Simulation summary

compound, system, theory, Ca Bader charge [e], summed ligand Bader charge [e], outward shift of the Ca atom [Å], d_min(Ca–surface) [Å], residual coordination number of the Ca atom to the surface
CaF2(111), "top Ca atom (originally bonded to 7 F) carrying 2 H (the surface has 2 F fewer), in-plane supercell area: 1.52 nm2", r²SCAN+rVV10, 1.65, -1.53, 0.00, 2.33, 5